Simulation summary

With DFT (r2SCAN), we obtain for ordered Zr0.125Ti0.875N (space group No. 225) (T/K = 600) (remark: metallic, and in good metals electrons carry most of the heat; by r2SCAN, their part is 36 W/(m K) at 300 K; the lattice part leaves out scattering by electrons, so may be too high) a lattice thermal conductivity κL of 14 W m-1 K-1, a κL (isotopically pure) of 15 W m-1 K-1, a phonon thermal conductivity for a grain size of 100 nm of 8.5 W m-1 K-1, a lattice thermal diffusivity of 3.7 mm²/s, a volumetric heat capacity at constant volume of 3.89 MJ/(m³ K) and a heat-capacity-weighted anharmonic linewidth-to-frequency ratio in percent of 3.2.
Calculations on electrons in Zn4O3S (space group I-42m) with r²SCAN+SOC yield a peak τ-scaled power factor σS²/τ at room temperature of 1.7 ×10¹⁰ W/(m K² s), a peak τ-scaled power factor σS²/τ at 600 K of 4.7 ×10¹⁰ W/(m K² s) and a peak τ-scaled power factor σS²/τ at 900 K of 8.6 ×10¹⁰ W/(m K² s).
With DFT (r2SCAN), we obtain for ordered ZnSe0.75S0.25 (space group No. 160) a powder d_eff of 15.8 pm/V, a largest second-harmonic generation d coefficient for all-parallel polarisations of 22.5 pm/V and a Miller coefficient of 0.115 pm/V.
With r²SCAN+U, we obtain for Ca2MnRhO6 (space group P21/m) (at 300 K) a lattice thermal conductivity κL of 7.0 W m-1 K-1, a κL (isotopically pure) of 7.1 W m-1 K-1, a phonon thermal conductivity for a grain size of 100 nm of 5.1 W m-1 K-1, a lattice thermal diffusivity of 2.3 mm²/s, a volumetric heat capacity at constant volume of 3.00 MJ/(m³ K) and a heat-capacity-weighted anharmonic linewidth-to-frequency ratio in percent of 1.7.
Calculations on InWO4 (space group No. 65) (T/K = 300) with r²SCAN+U yield a κ_lat (a axis) of 23 W m-1 K-1, a lattice thermal conductivity κl in the b direction of 18 W m-1 K-1 and a κph ∥ c of 42 W m-1 K-1.
Calculations on natrite (Na2CO3) with DFT (r2SCAN) yield a computed energy gap of 4.84 eV.
Calculations on Pr3NiGa10 (space group No. 47) with DFT (r2SCAN) yield a superconducting Tc at mu* = 0.10 in the absence of 4f moments of 0.39 K and a superconducting Tc at mu* = 0.16 in the absence of 4f moments of 0.00 K.
Calculations on CoInCr4Se8 (space group No. 216) (T/K = 600) with DFT (r2SCAN) yield a frequency at 50% cumulative lattice thermal conductivity of 41 cm-1 and a frequency at 90% cumulative lattice thermal conductivity of 127 cm-1.
Calculations on KCo(HCO2)3 (space group No. 15) with r²SCAN+U yield an rms vibrational amplitude of potassium along a single axis at T = 298 K of 0.140 Å, an rms vibrational amplitude of cobalt along a single axis at T = 298 K of 0.107 Å, an rms vibrational amplitude of hydrogen along a single axis at T = 298 K of 0.237 Å, an rms vibrational amplitude of carbon along a single axis at T = 298 K of 0.129 Å and an rms vibrational amplitude of oxygen along a single axis at T = 298 K of 0.142 Å.
Calculations on Cu(NO3)2 (space group Pmn21) with DFT (r2SCAN) yield a percent change in lattice parameter a per 1% change in volume of 0.24, a per cent change in b-axis length for a unit-cell volume change of 1 per cent of 0.24 and a percent c-axis strain at 1% volumetric strain of 0.52.
Calculations on RuP3 (space group No. 2) (T/K = 600) with DFT (r2SCAN) yield a lattice thermal conductivity κL of 15 W m-1 K-1, a κL (isotopically pure) of 15 W m-1 K-1, a phonon thermal conductivity for a grain size of 100 nm of 8.7 W m-1 K-1, a lattice thermal diffusivity of 5.8 mm²/s, a volumetric heat capacity at constant volume of 2.56 MJ/(m³ K) and a heat-capacity-weighted anharmonic linewidth-to-frequency ratio in percent of 0.58.
Calculations on conduction electrons in ordered Mg0.75Hg0.25O (space group No. 65) with r²SCAN+SOC yield a thermopower at 600 K for a doping level of 1e+18 cm⁻³ of -415 μV/K, a thermopower at 600 K for a doping level of 1e+19 cm⁻³ of -224 μV/K and a thermopower at 600 K for a doping level of 1e+20 cm⁻³ of -77 μV/K.
With r²SCAN+SOC, we obtain for holes in In2Si2O7 (space group C2/m) (remark: The holes are so heavy that they may hop rather than move in bands, which the calculation assumes) a thermopower at 900 K for a doping level of 1e+18 cm⁻³ of 898 μV/K, a thermopower at 900 K for a doping level of 1e+19 cm⁻³ of 700 μV/K, a thermopower at 900 K for a doping level of 1e+20 cm⁻³ of 501 μV/K and a thermopower at 900 K for a doping level of 1e+21 cm⁻³ of 302 μV/K.
With r²SCAN+rVV10, we obtain for AgCuAl2Te4 (space group I-42m) (at 300 K) a frequency at 50% cumulative lattice thermal conductivity of 29 cm-1 and a frequency at 90% cumulative lattice thermal conductivity of 95 cm-1.
Calculations on CsCl-type BaSe with r²SCAN+rVV10 yield a formation enthalpy of -2.24 eV atom⁻¹. Measurements on BaSe (Fm-3m) find a formation enthalpy of -89 kcal/mol (298.15 K).
Calculations on Zn2Sn2Sb3P (space group C2) with r²SCAN+rVV10 and r²SCAN yield an elastic constant C46 of 0.0 GPa.